Computed values

With r2SCAN+rVV10, we obtain for SiMe3F adsorbed on α-cristobalite SiO2(101) with 2.4 OSiMe3 and 2.4 OH per nm² (coverage 0.61 per nm², intact) (remark: not checked against measurements; distant slab atoms move, so it may depend on the cell's size; one of several forms of this termination) an adsorption energy, defined as E(adsorbate/surface) − E(surface) − E(free adsorbate) of -0.44 eV.